Calculated properties

layered hexagonal (held flat) AlN with Mg on 25% of the cation sites and Si on 25% of the cation sites, stress-free, one quasi-random Al24Mg12Si12N48 cell | r2SCAN+rVV10 | V per cation: 19.67 Å³ | c/a ratio: 1.259
polar orthorhombic Hf₀.₅Zr₀.₅O₂ (space group 29) with a cation-site Si fraction of 3.12%, stress-free, one quasi-random Zr16Hf15SiO64 cell, uniform polarization reversal with the polar and spacer layers swapping roles | r2SCAN+rVV10 (remark: another path to the same state is lower) | volume per cation at the transition state: 35.30 Å³ | calculated electronic band gap (at the transition state): 4.85 eV
wurtzite ZnO, (0001) film at 0% biaxial strain, lowest unconstrained path found for polarization reversal in 48 formula units | r2SCAN+rVV10 | volume per cation at the transition state: 23.77 Å³ | transition-state c/a ratio: 1.636 | calculated electronic band gap (at the transition state): 1.21 eV
scandium-doped wurtzite GaN (37.5% of cation sites), stress-free, one quasi-random Ga30Sc18N48 cell, uniform polarization reversal through the layered hexagonal structure | r2SCAN+rVV10 | volume per cation at the transition state: 23.60 Å³ | transition-state c/a ratio: 1.306 | calculated electronic band gap (at the transition state): 2.08 eV
Zn/Hf co-substituted wurtzite GaN with cation-site fractions of 8.33% Zn and 8.33% Hf, (0001) film at -2% biaxial strain, one quasi-random Ga40Zn4Hf4N48 cell | r2SCAN+rVV10 | V per cation: 22.67 Å³ | c/a ratio: 1.666 | ⟨u⟩: 0.3734 | σin-plane, mean (+ tensile, − compressive): -8.5 GPa
polar Pca2₁ phase of ZrO₂ with 6.25 cat.% Ga and compensating vacancies on 1.56% of O sites, (111) film at +1% biaxial strain, one quasi-random Zr30Ga2O63 cell | r2SCAN+rVV10 | V per cation: 34.04 Å³ | mean polar displacement of the anions from their fluorite sites: 0.233 Å | σin-plane, mean (+ tensile, − compressive): 2.5 GPa
Be/Hf co-substituted wurtzite AlN with cation-site fractions of 4.17% Be and 4.17% Hf, stress-free, one quasi-random Al44Be2Hf2N48 cell, lowest unconstrained path found for polarization reversal in 48 formula units | r2SCAN+rVV10 | volume per cation at the transition state: 21.25 Å³ | transition-state c/a ratio: 1.602 | calculated electronic band gap (at the transition state): 4.00 eV
AlN in the NaCl (B1) structure containing 8.33% calcium and 4.17% vanadium on the metal sites, stress-free, one quasi-random Al42Ca4V2N48 cell | r2SCAN+rVV10 | V per cation: 17.52 Å³